DFT results

crystal  space group  case  experiment  functional  remark  E_vac − E_F [eV]
Pd5Ag2  C2/c  (001) surface, 7.1 Å film  -  rev-vdW-DF2  doubtful  4.95
Zn₄Ni₂Y  -  slab cut parallel to the (100) plane, slab thickness of about 10 Å, surface indexed in the ordered cell  -  HSE06 hybrid DFT  -  3.96
PdIrLa₂  #38  (010) slab, 3.9 Å thick film  -  r2SCAN meta-GGA  -  2.30
BiNi₂LaSb  #129  (100) slab, 6.8 Å thick film  -  GGA-PBEsol  -  3.96
Co₂La  #191  (112̄0) slab, 9.7 Å thick film  -  r2SCAN meta-GGA  doubtful  3.06
AuPtCa₂  #123  (110) slab, 5.0 Å thick film  -  HSE06 hybrid DFT  -  2.70
CuHfSc₂  -  slab cut parallel to the (110) plane, slab thickness of about 9 Å, surface indexed in the ordered cell  -  r2SCAN meta-GGA  -  3.27
Ru₂WV₃  #65  (010) slab, 19.1 Å thick film  -  HSE06 hybrid DFT  -  4.85
Ta2WMn  -  (100) film, about 9 Å thick ({110} on the underlying cubic axes), with Cu for the outermost Mn  -  HSE12s+SOC  -  4.70
ZnFeTi₄  #123  (110) slab, 10.4 Å thick film  -  DFT-LDA  -  4.33
CoRh₂Ru  #166  (112̄0) slab, 4.0 Å thick film  -  GGA-PBEsol  -  4.50
Al₂Pd₈Sb  #12  (100) slab, 13.2 Å thick film  -  optB88-vdW  -  4.57
La₂BaO₂  #139  (101) slab, 4.1 Å thick film  -  vdW-DF3-opt1  -  2.44
Ga₂IrLa₅  #55  (100) slab, 19.8 Å thick film  -  rev-vdW-DF2  -  2.65
Al₃Ag₂  #166  (0001) slab, 10.8 Å thick film  -  r2SCAN meta-GGA  -  4.38
NbNiP₂  #194  (112̄0) slab, 8.4 Å thick film  -  r2SCAN meta-GGA  -  4.52
Pt4Ag  R-3m  (10-11) surface, 4.8 Å film  -  BEEF-vdW  -  5.73
CuMgCa  #14  (010) slab, 8.5 Å thick film  -  GGA-PBEsol  -  3.21
Zn₃NiZr₄  #123  (110) slab, 9.2 Å thick film  -  r2SCAN meta-GGA  -  4.03
V3Al  Fm-3m  (110) surface, 8.5 Å film  -  MS-PBEl  -  4.55
InNbHf  #107  (110) slab, 7.5 Å thick film  -  r2SCAN meta-GGA  -  4.43
Fe2Sn13  P-1  (100) surface, 13.6 Å film  -  HSE06 hybrid DFT  -  4.27
hcp Al  #194  (101̄1) slab, 19.6 Å thick film  Al (Fm-3m): work function 4.3 eV (approximate)  BLYP  -  3.42
TaSn3S2Se6  P2/m  sheet, 2 layers  -  rVV10  doubtful  5.59
TaRu5  P-62m  (10-10) surface, 16.4 Å film  -  r2SCAN meta-GGA  -  4.51
PtHfGe  #189  (101̄0) slab, 11.6 Å thick film  -  HSE06 hybrid DFT  -  3.77
GaCoGe  #216  (110) slab, 7.9 Å thick film  -  GGA-PBEsol  -  4.64
Ga₅Co₄Mn  #123  (110) slab, 5.9 Å thick film  -  DFT-LDA  -  4.88
ZrCuSn  P-6m2  (11-20) surface, 8.8 Å film  -  SCAN+rVV10  -  4.34
Ag₃Ca₃AsSb₂  #189  (101̄0) slab, 6.3 Å thick film  -  SCAN+rVV10  -  3.28
InAg₂Au₆  #12  (010) slab, 8.3 Å thick film  -  GGA-PBEsol  -  4.89
ZnAu₃Y₄  #123  (110) slab, 12.6 Å thick film  -  r2SCAN meta-GGA  -  3.43